MACE-MPA-0 (machine-learned potential) predicts that intermetallic URuIn₅ (space group No. 123) (remark: not the ground state) has a lowest zone-centre optic mode frequency (negative when imaginary) of 74.16 cm^-1.
PET-MAD-S 1.6 (machine-learned potential) gives Al₅As₂N₂P (space group No. 44) a lowest zone-centre optic mode frequency (negative when imaginary) of 94.28 cm^-1.
PET-OMAD-S+D3(BJ) (machine-learned potential) predicts that C₁₂H₁₄N₄O₆Zn (space group No. 2) (at 0.5 GPa) has a lowest zone-centre optic mode frequency (negative when imaginary) of 38.63 cm^-1.
PBEsol+D3 gives InGaMgSe₄ (indium gallium magnesium selenide) (space group No. 160) a lowest zone-centre optic mode frequency (negative when imaginary) of 19.39 cm^-1.
HSE06+D3(BJ) gives C₁₂H₄Br₄O₂ (space group No. 14) (at 2 GPa) a lowest zone-centre optic mode frequency (negative when imaginary) of 42.17 cm^-1.
r2SCAN+D3(BJ) gives C₂₈H₂₄N₂O₄S₄ (space group No. 2) (at 2 GPa) a lowest zone-centre optic mode frequency (negative when imaginary) of 54.38 cm^-1.
MACE-MPA-0 (machine-learned potential) gives Rb4ZnCdSiSn (space group Cm) a lowest zone-centre optic mode frequency (negative when imaginary) of 34.25 cm^-1.
SevenNet-0 (machine-learned potential) gives GaAlBP3 (space group Cm) a lowest zone-centre optic mode frequency (negative when imaginary) of 110.4 cm^-1.
PET-OMat-S (machine-learned potential) gives intermetallic Pt₄Co₂PdNi (space group No. 38) a lowest zone-centre optic mode frequency (negative when imaginary) of 43.44 cm^-1.
PET-OMat-S (machine-learned potential) predicts that CeNiSi (cerium nickel silicide) (space group No. 194) has a lowest zone-centre optic mode frequency (negative when imaginary) of 62.08 cm^-1.
HSEsol predicts that Na2ThP2 (space group P-3m1) has a lowest zone-centre optic mode frequency (negative when imaginary) of 120.8 cm^-1.
MACE-MPA-0 (machine-learned potential) gives Hf₄VRuN₄ (hafnium vanadium ruthenium nitride) (space group No. 8) a lowest zone-centre optic mode frequency (negative when imaginary) of 75.84 cm^-1.
MACE-MPA-0 (machine-learned potential) gives FeO₆RuSb₂ (space group No. 123) a lowest zone-centre optic mode frequency (negative when imaginary) of -317.0 cm^-1.
DFT-PBEsol gives intermetallic Co₂PdAl₄ (space group No. 44) a lowest zone-centre optic mode frequency (negative when imaginary) of 71.93 cm^-1.
PET-OMat-S (machine-learned potential) gives intermetallic CoPt₇ (space group No. 139) a lowest zone-centre optic mode frequency (negative when imaginary) of 73.95 cm^-1.
MACE-MPA-0+D3(BJ) (machine-learned potential) predicts that Mg2GeO4 (space group C2/m) has a lowest zone-centre optic mode frequency (negative when imaginary) of 100.4 cm^-1.
DFT-PBEsol gives MgO₈Te₂Zn (space group No. 3) a lowest zone-centre optic mode frequency (negative when imaginary) of 136.1 cm^-1, an orientationally averaged electronic relative permittivity εr,∞ of 4.555 and an orientationally averaged refractive index in the long-wavelength limit of 2.134.
DFT-PBEsol gives Y₃Fe₅O₁₂ (yttrium iron oxide) (space group No. 230) (remark: doubtful) a lowest zone-centre optic mode frequency (negative when imaginary) of 93.01 cm^-1.
PET-OMat-S (machine-learned potential) predicts that CoPt₅Si₃ (cobalt platinum silicide) (space group No. 119) has a lowest zone-centre optic mode frequency (negative when imaginary) of 69.05 cm^-1.
SevenNet-0 (machine-learned potential) gives CsNa3S2 (space group P-4m2) a lowest zone-centre optic mode frequency (negative when imaginary) of -54.76 cm^-1.
DFT-PBEsol gives intermetallic Ti₃Pt₄Bi₄ (space group No. 121) a lowest zone-centre optic mode frequency (negative when imaginary) of 63.51 cm^-1.
PET-OMat-S (machine-learned potential) predicts that Ba₂Ag₂Pd₂Sb₃ (barium silver palladium antimonide) (space group No. 119) has a lowest zone-centre optic mode frequency (negative when imaginary) of 42.27 cm^-1.
DFT-r2SCAN gives Lu₃NbO₇ (lutetium niobium oxide) (space group No. 62) a lowest zone-centre optic mode frequency (negative when imaginary) of 37.26 cm^-1, an orientationally averaged electronic relative permittivity εr,∞ of 4.517 and an orientationally averaged refractive index in the long-wavelength limit of 2.125.
MACE-MPA-0+D3(BJ) (machine-learned potential) predicts that C4H6N4O4 (space group R-3) (at 4 GPa) has a lowest zone-centre optic mode frequency (negative when imaginary) of 47.95 cm^-1.